First-principles data

kagome iron germanide, single Fe ↔ Ge site swap, charge: 0 by DFT-r2SCAN -> energy to exchange two nearby atoms 2.88 eV